Computed values

* Hf5Mn6Fe4 [I41/a]: DFT-r2SCAN net magnetic moment 0.8 μB per atom